Calculated properties

We ran r2SCAN on the (100) surface of Ir8Cu in I4/mmm (4.0 Å film) and found that its mean distance to the closest neighbouring atom is 2.521 angstrom, its vertical distance between the film's topmost and bottommost nuclei is 2.492 angstrom and its minimum interatomic distance is 2.444 angstrom.

We ran HSE06 on the (100) face of Cs2NbSeCl5 in I4mm (7.3 Å slab) and found that its mean distance to the closest neighbouring atom is 2.655 angstrom, its vertical distance between the film's topmost and bottommost nuclei is 6.945 angstrom and its minimum interatomic distance is 2.313 angstrom.

We ran r2SCAN+D3(BJ) on a sheet of 3R-WS2 (layer count 3) and found that its mean distance to the closest neighbouring atom is 2.406 angstrom, its vertical distance between the top and bottom atoms is 15.55 angstrom and its mean interlayer distance is 6.212 angstrom.

We ran r2SCAN on the (110) surface of Hf5Mn4Ga in P4/mmm (8.9 Å film) and found that its mean distance to the closest neighbouring atom is 2.716 angstrom and its minimum interatomic distance is 2.655 angstrom.

We ran HSE06 on the (010) face of K2CuNbSe4 in Fddd (13.4 Å slab) and found that its mean distance to the closest neighbouring atom is 2.641 angstrom, its vertical distance between the film's topmost and bottommost nuclei is 12.52 angstrom and its minimum interatomic distance is 2.385 angstrom.

When the (010) surface of PbCuF4 in C2/m (8.6 Å film) is calculated with PBEsol, the mean distance to the closest neighbouring atom is 1.981 angstrom, the vertical distance between the film's topmost and bottommost nuclei is 7.958 angstrom and the minimum interatomic distance is 1.861 angstrom.

When the (101) surface of U2Cu4As5 in I4/mmm (7.8 Å film) is calculated with PBEsol, the mean distance to the closest neighbouring atom is 2.569 angstrom, the vertical distance between the film's topmost and bottommost nuclei is 7.142 angstrom and the minimum interatomic distance is 2.423 angstrom.

We ran PBEsol on a (10-10) film of Sr2LaAg6 (~14 Å slab cut parallel to {11-20} of the hexagonal parent structure, with Cu occupying the outermost Ag sites) and found that its mean distance to the closest neighbouring atom is 2.755 angstrom, its vertical distance between the top and bottom atoms is 11.36 angstrom and its substituent–host nearest-neighbor distance in the film is 2.539 angstrom.